In2B2PAs3 (Cm, no. 8), -1.5% (010) biaxial strain
functional: r2SCAN meta-GGA
volume: 19.3 Å³/atom

ordered Cs1.5Rb1.5Bi (P3m1, no. 156)
functional: PET-OMAD-S (machine-learned potential)
ΔEf: -0.37 eV per atom

ordered Sn0.5Si3.5C (Cm, no. 8), +1.6% (001) biaxial strain
functional: r2SCAN meta-GGA
d_max from Si to its first coordination shell: 2.547 Å
out-of-plane strain normal to (001): -0.874 %

Pd3Ag2 (P4/mmm, no. 123), +2% (001) biaxial strain
functional: DFT-LDA
remark: doubtful
density of states within about 0.2 eV of the Fermi energy: 0.884 states/eV per atom